AlO₆Sc₂V (space group R3, no. 146) was studied in r²SCAN+rVV10, where its largest atomic spin magnetic moment equals 1.584 μB.
Bi substituting for Pb in PbZnSe2 (space group P63mc) (1 in 8) was studied in WC (remark: doubtful: it includes the strain energy of another functional's geometry), where its substitutional energy equals 0.7 eV.
Within r²SCAN+D3(BJ), the point defect N_S (site 4 of 5) in MoS₅Te₃W₃ (space group Pm, no. 6) (on 1 of 10 sublattice sites) is found to have a substitutional energy of 1.3 eV.
Within DFT (PBEsol), ordered Mg₀.₂Zn₀.₈Rh (space group P4/mmm, no. 123) is found to have a lowest Γ-point phonon frequency excluding acoustic modes (imaginary reported as negative) of 69.50 cm^-1.
Within DFT (PBEsol), the (001) surface of BaPt4Si4 (space group I4/m) (4.6 Å film) is found to have a work function of 4.8 eV.
Pd₁₆ScZr (space group C2/m, no. 12) was studied in SOGGA, where its DOS within ~0.4 eV of EF equals 0.945 states/eV per atom and its energy of mixing ΔE_mix (reference states: ScPd₈ and ZrPd₈, both in space group I4/mmm) equals -0.091 meV per atom.
Within r2SCAN meta-GGA, the (010) surface of CsRb2LaF6 (space group C2/m) (10.5 Å film) is found to have an E_vac − E_VBM of 7.3 eV.
a (100)-oriented ordered MgS₀.₂Te₀.₈ surface (space group I4̄m2, no. 119) (d_slab = 6.7 Å) was studied in r2SCAN meta-GGA (remark: doubtful: the cells may differ in a second way, such as a distortion that only some of them made, so their differences needn't come from the stated change), where its E_vac − E_CBM equals 3.1 eV.